Computed values

[DFT-LDA] MnBi2Te4 (space group R-3m), sheet, 2 layers: IP = 4.76 eV
[r²SCAN+D3(BJ)] beta-Si3N4, (0001) facet, 7.3 Å thick layer: calculated Eg^dir = 2.414 eV [expt.: bulk Si3N4 (γ, spinel, Fd-3m): band gap = 5.05 eV (direct)]